Formula; Space group; Method; Ionization potential (semilocal DFT) [eV]; χ (semilocal DFT) [eV]
LiAuF6(01-12); R-3, #148; r2SCAN+rVV10; 9.99; 7.37